Ru(CH3C(O)CC(CH3)O)(acac) adsorbed on Ru/Si-terminated CsCl-type RuSi(110), acac: acetylacetonate; rev-vdW-DF2; longest carbon-oxygen bond length in the adsorbate 1.51 Å; intra-adsorbate Ru–C bond length 2.04 Å